First-principles data

* GaRh2Mg3 (Fd-3m, #227): DFT (r2SCAN) cell volume per atom 16.7 Å^3/atom